GaN(10-10) passivated by one NH2 on each outermost Ga and one H on each outermost N, with 8.1 HF per nm² adsorbed, reaction HF(g) → HF(surface, split or whole), 0.99 nm² surface cell by rev-vdW-DF2//r²SCAN+rVV10 (remark: not checked against measurements) -> mean reaction energy (from zero up to this coverage) -1.25 eV, mean reaction energy (from 6.1 per nm² up to this coverage) -1.09 eV
BP (F-43m) at 3.12% Se occupancy of the P site (1.3×10²¹ Se atoms per cm³), neutral dopants arranged periodically, fixed undoped r2SCAN cell, without spin-orbit interaction by TASK on r²SCAN geometries (remark: the same calculation in HSE06 missed its lab check) -> calculated change in the band gap on doping (between the host-like band edges) -0.013 eV
MoC in P-6m2, Pd migration by the vacancy mechanism, on Mo's site, paired with a vacancy of Mo by r2SCAN (remark: not checked against measurements; activation energies built on it missed their lab check) -> migration barrier (within the (001) plane) 3.16 eV, upper bound on the migration barrier (in all three dimensions) 3.52 eV, top of the highest hop in which the guest moves (above the lowest guest-vacancy pair) 2.92 eV
W in Im-3m, Ga randomly substituted for W, defect-to-lattice-site ratio 3.0:100 by PBEsol -> shortest distance from Ga to the nearest Ga 2.76 Å, shortest distance from Ga to the nearest W 2.72 Å, shortest distance from W to the nearest W 2.66 Å
HfSiO4 in I41/amd, Al on Si's site next to Ti on Hf's site, charge +1, spin 1, about C1 symmetry, nucleus: Si with 4 O at 1.60 to 1.65 Å, 3.47 Å from the atom with the most spin by PBEsol on HSE06 geometries -> net spin on the atom (in its Voronoi cell) -0.002 electrons
Co diffusion in bulk Cu by RPBE (remark: the same calculation in r2SCAN missed its lab check) -> migration barrier of the pair of substitutional Co and a vacancy on Cu sites 0.85 eV
In-Ga-Zn oxide (amorphous, 1:3:6 metal atomic ratio), Zn atom (bonded to 4 O; 3.32 Å from the defect) at an O vacancy holding one H (charge +1; as H on metal; the missing O was bonded to 1 Ga and 2 Zn; nearest metals Zn at 1.8 Å, Ga at 1.8 Å, Ga at 2.8 Å, Zn at 2.9 Å and Zn at 3.4 Å) by HSE06 on r²SCAN geometries (remark: such values missed their lab check; a learned potential made the glass) -> quadrupole coupling C_Q of ⁶⁷Zn 18.4 MHz
H/Si(100)-(2×1) (1 ML, one H per dimer atom), C atom (in C5H7CuO2; bonded to O and 2 C; one of 2 alike) of the adsorbed product of the step Si-H* + Cu(acac)2 → Si-Cu(acac)* + Hacac, adsorption density 0.85 nm⁻² by r²SCAN on r²SCAN+rVV10 geometries (remark: the product may have lower forms; less sure, as electrons probably drifted into a level that the hole pulls down) -> Bader charge of C (with the core hole, counting its charge) -0.38 e, adsorbate's gain of Bader electrons with the core hole (which overstates the charge transfer) 0.28
HfO2 (polar orthorhombic, No. 29) doped with Y and Ta on 6.25% and 6.25% of the cation sites respectively, (001) film, -2% biaxial strain, Hf28Y2Ta2O64 SQS cell, homogeneous polarization switching with polar and spacer layers interchanged by r²SCAN+rVV10 (remark: not checked against measurements) -> switching barrier 76.5 meV per formula unit, energy of the reversed state relative to the start, with the dopants left in place -1.8 meV per formula unit, spontaneous polarization (half the charge switched along c) 59.7 μC/cm²
zincblende ZnTe, Pt_Zn by r²SCAN+rVV10 with HSE06 band edges (remark: a further charge may be stable) -> highest stable charge 0.00 e, lowest stable charge -2 e
dissociation of adsorbed SiHCl3 into adsorbed SiCl3 and H on F-covered, Si-terminated tetragonal MoSi2(112) (16.9 F nm⁻²), surface cell area 1.24 nm² by harmonic transition-state theory on RPBE//rev-vdW-DF2 (remark: the layer has a lower arrangement that the search missed; the surface itself rearranges; the layer rearranges into a higher form than its reference, and a lower one may exist; may include a further rebuilding of the surface; further bonds break past the saddle) -> log10 of the reaction probability per collision from the gas (300 °C, if the layer doesn't block it) -42.2
amorphous indium zinc oxide with an atomic In:Zn ratio of 5:1, In atom (bonded to 5 O and 1 H; to 6 O without the defect; 1.94 Å from the defect) at interstitial H (charge -1; as H on metal; nearest metals In at 1.9 Å, In at 1.9 Å, In at 3.2 Å, In at 3.2 Å and In at 3.5 Å) by r2SCAN (remark: not checked against measurements; a learned potential made the glass; usually not the lowest form at this charge; includes a lasting rearrangement of the glass; without the cell's charged background, about 0.2 eV higher per unit of positive charge; with the core hole its sign may differ) -> initial-state In 1s binding-energy shift (relative to its element's mean in the defect-free film) -0.14 eV, initial-state In 1s binding-energy shift (relative to the same atom without the defect) 0.03 eV